compound; space group; method; result
VNi4P2; P42/mnm; DFT-r2SCAN; "electrons per atom (filled shells, V 3d) 3.9; band centre from the Fermi level (filled shells, V 3d) -1.73 eV; electrons per atom (filled shells, Ni 3d) 8.8; band centre from the Fermi level (filled shells, Ni 3d) -2.47 eV; electrons per atom (filled shells, P 3p) 3.8; band centre from the Fermi level (filled shells, P 3p) -5.70 eV"
ScIr2Zn; P4/mmm; DFT-r2SCAN; "plasma frequency 5.20 eV; rms Fermi velocity 5.31 ×10⁵ m/s; resistivity times mean free path 10.1 ×10⁻¹⁶ Ω m²; lowest plasma frequency 4.31 eV; highest plasma frequency 5.59 eV; resistivity times mean free path along best axis 8.96 ×10⁻¹⁶ Ω m²"
Mn2Pd5Zn; Pbam; DFT-r2SCAN; volume 14.6 Å³ per atom
MgFeRh; P4/nmm; DFT-r2SCAN; "interband ε2 (3 eV) 16; interband ε2 (5 eV) 6.4"